## A-type Pr2O3 (P-3m1)
r2SCAN meta-GGA results
remark: 4f moments left out
net magnetization: 0.00 μB per atom

## AgInTe2 (I-42d)
HSE06 hybrid DFT results
computed minimum direct band gap: 0.96 eV
experiment: smallest direct gap = 1.12 eV (300 K, absorption)

## BaPt6B4 (P-3m1)
r2SCAN meta-GGA results
area fraction of {0001} facets in the Wulff shape: 5.5 %

## HfCuGe2 (P4/nmm)
r2SCAN meta-GGA results
energy cost of the most favourable interchange of two atoms of different species: 1.35 eV

## Ni31Si12 (P321), He_i defect
r2SCAN meta-GGA results
single-atom helium binding energy in the host: -3.13 eV
effective volume of one added helium atom: 9.5 Å^3
ΔM_tot of the cell on adding one He atom: 0.00 μ_B

## (131)-oriented Ti6CN5 surface (C2/m)
r2SCAN meta-GGA results
surface formation energy: 1.57 J/m^2

## WMo2NiB3 (Cmcm)
r2SCAN meta-GGA results
formation energy: -0.49 eV per atom

## (103)-oriented Ni4FeS4 surface (I-42m)
r2SCAN meta-GGA results
surface formation energy: 0.66 J/m^2

## Mn3Si (I4/mmm)
r2SCAN meta-GGA results
density: 6.66 g/cc
decomposition energy ΔE_d (compound minus competing phases): -31 meV per atom
E_coh: 3.87 eV per atom
density of states at the Fermi level: 0.40 per eV per atom
experiment: Mn3Si (low temperature form, Fm-3m): density = 6.71 g/cm³ (pycnometry)

## Cu2ZnSiSeS3 (Pc)
HSE06 hybrid DFT results
formation energy: -0.66 eV per atom

## Ca3Ni4Si4 (I-43m)
r2SCAN meta-GGA results
elongation of the Wulff shape: 1
flatness of the minimum-surface-energy crystal shape: 1
area fraction of the dominant facet family in the Wulff shape: 39 %
Wulff-averaged surface energy: 1.34 J/m^2
formation energy at a particle size of 5 nm: -0.444 eV per atom
sphericity Ψ of the equilibrium particle shape: 0.98

## (130)-oriented Ca2BiVO6 surface (Cmc2_1)
r2SCAN meta-GGA results
surface formation energy: 0.60 J/m^2

## (10-10)-oriented Er5Ge3C surface (P6_3/mcm)
r2SCAN meta-GGA results
surface formation energy: 1.40 J/m^2

## Na5Hf2F13 (C2/m)
r2SCAN meta-GGA results
r2SCAN-calculated ε_inf: 2.02

## LaAu2In4 (Pnma), V_La^0 defect
r2SCAN meta-GGA results
change in net magnetic moment per vacancy: 0.00 μ_B

## Y2Pd2Ge3 (Cmcm)
r2SCAN meta-GGA results
modulus of rigidity: 63 GPa
E-modulus: 160 GPa

## PtBrCl (R-3m)
HSE06 hybrid DFT results
computed band gap: 2.76 eV

## zinc-blende SnC (F-43m)
r2SCAN meta-GGA results
density: 6.75 g/cc
E_coh: 4.68 eV per atom

## AgSc16Mo7O48 (Fmmm)
r2SCAN meta-GGA results
bulk modulus: 186 GPa

## Ti4CoN2 (C2/m)
r²SCAN+rVV10 results
remark: the magnetic order is undecided
net magnetization: 0.00 μB per atom

## ScCo2Si2 (I4/mmm)
r2SCAN meta-GGA results
density: 5.43 g/cc
decomposition energy ΔE_d (compound minus competing phases): -58 meV per atom
E_coh: 5.28 eV per atom
density of states at the Fermi level: 0.42 per eV per atom

## (112)-oriented HfNb2B4 surface (Immm)
r2SCAN meta-GGA results
surface formation energy: 3.08 J/m^2

## Cu3InO6 (R-3m)
r2SCAN meta-GGA results
formation energy: -0.70 eV per atom

## BiAuO2 (P6_3/mmc)
r2SCAN meta-GGA results
computed band gap: 1.29 eV

## SnGeO4 (I41md)
HSE06 hybrid DFT results
electron complexity factor (HSE06): 1
m_e* (HSE06, lightest direction): 0.22 m₀
m_e* (HSE06, heaviest direction): 0.28 m₀
assured electron Fermi-surface complexity factor N_v*K* at the HSE06 level: 1
assured electron DOS mass m_de calculated with the HSE06 hybrid functional: 0.25 m₀
smallest vertical energy difference, up to 5 eV, between the electron band and the next band near the conduction band edge in HSE06: 3.50 eV

## Sr14Sn3As12 (R3), gap: HSE06, wavelength: 589, thickness: 500
an independent-particle absorption spectrum (r²SCAN, shifted to HSE06's gap) results
computed blueshift of the optical absorption onset from the electronic band gap: 0.05 eV
index of refraction at 589 nm: 3.91
refractive-index anisotropy at 589 nm: 0.721

## PbCuAsS3 (Pmn2_1)
the study of doping limits (r²SCAN+rVV10, against HSE06's band edges) results
n-type pinning energy below the CBM: 0.80 eV
VBM-referenced Fermi energy at the hole-doping limit: 0.03 eV

## Ga12Si36C36AsN11 (Cm)
r2SCAN meta-GGA results
net magnetization: 0.00 μB per atom

## La17Sn6VO36 (P1)
r2SCAN meta-GGA results
formation energy: -3.08 eV per atom

## Ag2ZnIn2S5 (Cm), Ge_S defect
the study of a defect (r²SCAN, against HSE06's band edges) results
E_form (mid-gap Fermi level, growth conditions favoring the defect): 1.84 eV

## (10-12)-oriented Zr2CoCuSn2 surface (P3m1)
r2SCAN meta-GGA results
surface formation energy: 1.60 J/m^2

## (100)-oriented Fe4Ir surface (I4/m), slab: large
learned potential, on a structure that it relaxed and DFT didn't results
ΔE_H* (MLFF energy and relaxation, not DFT-relaxed): -0.58 eV
CO adsorption energy from a machine learning potential (structure relaxed with that potential, not DFT): -1.68 eV
E_ads(H) − E_ads(CO) (ML potential energies and geometry, not DFT-relaxed): 1.10 eV